We ran PBEsol on r2SCAN+rVV10 geometries on a substrate-free ultrathin film of anatase-type TiO2 (parent space group I41/amd, (101) orientation, 6 cation layers) (p(2×1), clean surfaces, 2 Lu on Ti sites plus 1 O vacancy per 39 Å², dopants one cation layer below the surface) (remark: the same calculation in r2SCAN+rVV10 missed its lab check) and found that its E_seg(Lu) vs. slab center, negative means segregation is favored is 0.050 eV per Lu.

We ran PBEsol ΔSCF on r2SCAN geometries on C on O's site next to interstitial Li in beta-Ga2O3 (C2/m) (charge -1, on the O site with 4 Ga at 1.87 to 2.07 Å, atom: Ga with 5 O at 1.92 to 2.20 Å, 1 C at 1.97 Å and 1 Li at 2.25 Å, 2.0 Å from the defect) (remark: such values missed their lab check, which had only other elements) and found that its ΔEB(Ga 2p) relative to the same site in the perfect lattice is -0.85 eV and its Ga 2p core-level shift with respect to the site-averaged pristine bulk value is -0.92 eV.

When the [1-210] symmetric tilt grain boundary with (10-15) boundary plane in hcp Ru (normal tensile loading at 0 K, zero lateral strain, bicrystal of 60 sites, 2.7 Å minimum width, 12 Å GB spacing, cutoff 450 eV) is calculated with RPBE (remark: not checked against measurements; usually a few % past an instability), the theoretical tensile strength (peak normal stress) is 24.9 GPa.

When a surface Co atom (bonded to 9 Co, and to Cl and W of the adsorbate; 0.1 Å above the adsorbate-free surface's top heavy atom; one of 4 alike) beside reacted WCl6 (split into Cl4W (on Co) and 2 × Cl (on Co)) on uncovered (0001) face of cobalt (at a coverage of 1.19/nm²) is calculated with r2SCAN ΔSCF on r2SCAN+rVV10 geometries (remark: its lab check passed, but had no case like this; its calibration, in a metal, may not carry over; other products may be lower; about the mean of a spin-split line), the Co 2p3/2 core-level binding energy (CLBE, Fermi-level reference, aligned to one measured peak) is 778.23 eV.

When the reaction O-H* + Si2Cl6 → O-Si(SiCl3)Cl2* + HCl (first ligand exchange; SiCl3 = trichlorosilyl) on hydroxylated MgO(111), with 13.1 bridging OH per nm² (0.91 nm² supercell) is calculated with RPBE//r2SCAN+rVV10 (remark: not checked against measurements), the net energy change from isolated reactants to isolated products is 0.04 eV, the pre-desorption reaction energy E_rxn (vs. separated reactants) is 0.14 eV and the E_des of the gas-phase product is -0.09 eV.

We ran r²SCAN on the H_i-V_O complex in anatase titanium dioxide (charge +1, C2v symmetry, atom: the defect's H, with 3 Ti and 2 O as neighbours) (remark: the H fills the vacancy) and found that its Einstein frequency along the stiffest axis (all other atoms fixed) is 1269 cm^-1, its second-highest vibrational wavenumber from the single-atom partial Hessian (all other atoms frozen) is 1015 cm^-1 and its ν̃_E (softest axis, all other atoms fixed) is 702 cm^-1.

When an O atom (bonded to 1 In and 3 Zn; 2.96 Å from the defect) at an O vacancy holding one H (charge +1; as H on metal; the missing O was bonded to 2 In and 1 Zn; nearest metals Zn at 1.8 Å, In at 2.0 Å, In at 2.3 Å, In at 3.2 Å and Zn at 3.5 Å) in amorphous In-Zn oxide (In:Zn = 1:2) is calculated with r²SCAN (remark: such values missed their lab check; a learned potential made the glass), the electric quadrupole coupling constant C_Q of the O-17 nucleus is 2.94 MHz and the quadrupolar asymmetry parameter ηQ is 0.56.

We ran r2SCAN+rVV10 on r2SCAN geometries on W_i in a-SiN:H ([H] = 20 at.%) (net charge 0, mean of per-cell minimum-energy sites) (remark: not checked against measurements; the glass is a bond-switching model) and found that its formation energy in the W-rich limit (bulk W reference) is 2.31 eV and its solution energy relative to a free W atom is -6.05 eV.

We ran r2SCAN on r2SCAN+rVV10 geometries on an F atom (in CHF2; bonded to C; one of 2 alike) of reacted CF2 (turned into CHF2 (with H from the slab, on O)) on OH-terminated 4H-SiC(0001) (one OH per surface Si atom) (at a coverage of 1.02/nm²) (remark: an idealized termination; other products may be lower) and found that its net Bader charge of the fluorine atom in the ground state is -0.67 e, its q_Bader(F) with the core hole (hole charge included) is 0.06 e, its adsorbate's uptake of Bader electrons in response to core ionisation (overstates the charge transfer) is 0.20 and its spread of initial-state F 1s binding-energy shifts over like sites (maximum minus minimum) is 0.06 eV.

We ran transition-state theory with Eckart tunneling on PW6B95-D3(BJ)//ωB97X-D3(BJ) on the gas-phase reaction Cu(acac) + Si2H6 → Cu(SiH3)2(acac) (acac: acetylacetonate) (remark: the same calculation in ωB97M-V missed its lab check on rates; in ωB97M-V at 300 °C it's limited by collisions, so only an upper bound; overstated, as the saddle lies below the reactants; may be far slower at low pressure) and found that its log₁₀ of the second-order rate constant (cm³ molecule⁻¹ s⁻¹) in the infinite-pressure limit at 100 °C is -9.5, its log₁₀ of the second-order rate constant (cm³ molecule⁻¹ s⁻¹) in the infinite-pressure limit at 200 °C is -9.4, its log₁₀ of the second-order rate constant (cm³ molecule⁻¹ s⁻¹) in the infinite-pressure limit at 300 °C is -9.4 and its log₁₀ of the second-order rate constant (cm³ molecule⁻¹ s⁻¹) in the infinite-pressure limit at 400 °C is -9.4.

We ran ωB97M-V/SMD//B3LYP-D4 on the reaction SiH(SiH3)2-SiH3 + H2O (Si-Si cleavage, aqueous, Si cluster model) (with 1 more explicit water, in pure H2O, direct path bypassing any adduct) (remark: this method missed its lab check) and found that its Eel(reactant complex) − Eel(separated reactants) is -14.6 kJ/mol and its ΔE_elec of the product complex vs. separated reactants is -64.9 kJ/mol.

When the reaction TiI* → Ti* + I* on Al-terminated Al3Ti(110) precovered with 10.7 C per nm² (surface cell area 1.4 nm²) is calculated with RPBE//rev-vdW-DF2 (remark: the layer has a lower arrangement that the search missed; the surface itself rearranges; may include a further rebuilding of the surface), the change in transition-state energy from the clean surface, with both energies relative to the gas is -2.82 eV.

We ran RPBE//rev-vdW-DF2 on the reaction SiI2OCH(CH3)2* → CH3CH(CH3)O* + SiI2* on Si/Ti-terminated C54-TiSi2(131) (axes a < b < c) (remark: further bonds break past the saddle) and found that its activation barrier relative to the adsorbed reactant is 0.46 eV.

We ran r2SCAN molecular dynamics on the recoil ejection of SiI from the surface of Si(100)-(2×1), with one H on each dimer atom, then modified (H replaced by I: 1.7 per nm²) (kick along the outward normal to the group SiI as a whole, which has 3 Si-Si bonds to the surface and whose Si lies 2.28 Å below the highest atom, 1.18 nm² cell at 0 K, one trajectory after a recoil of 31.24 eV) and found that its polar emission angle as the Si comes clear of the surface is 30 degrees, its kinetic energy of the outgoing silicon atom transverse to the surface normal as it comes free is 0.16 eV, its slab KE as Si clears the surface is 0.69 eV and its max atomic displacement (slab atoms, at the time of Si escape) is 0.76 angstrom.

When an O atom (bonded to 3 In and 1 Ga at 1.84 to 2.48 Å) in amorphous multicomponent oxide with In, Ga and Zn cations in a mole ratio of 3:1:1 (pristine, quenched model 5) is calculated with HSE06 on r2SCAN geometries (remark: such values missed their lab check; a learned potential made the glass), the electric quadrupole coupling constant C_Q of the O-17 nucleus is 3.46 MHz.

We ran rev-vdW-DF2//r2SCAN+rVV10 on the reaction Zr(SCH3)* + F* + CH3SH(g) → Zr(SCH3)2* + HF(g) at a top Zr atom (originally bonded to 6 F; already out on the surface, 6.4 Å from its lattice site) on fluorinated (-111)-oriented slab of monoclinic ZrO2 with 18.0 × 10¹⁴ fluorine atoms per cm² (rebuilt surface geometry, in-plane cell area 1.33 nm²) (remark: not checked against measurements; a state may be metastable; includes a rearrangement of the surface; the surface has many rebuilt forms, and lower ones may exist; the surface is metastable, as it has a lower form) and found that its reaction energy of the ligand's uptake is 0.04 eV.